[DD-RSH-CAM] MgAl2O4 spinel (Fd-3m, No. 227), chromium in an interstitial position (remark: a lower state may be missing; less sure for a partly filled d or f shell; a charge may not be stable; the host's gap may be too wide; this method missed its lab check): (+/0) thermodynamic transition level above the valence band edge = 8.38 eV, (+/0) thermodynamic transition level below the conduction band edge = 0.85 eV, (0/−) thermodynamic transition level above the valence band edge = 8.50 eV, (0/−) thermodynamic transition level below the conduction band edge = 0.73 eV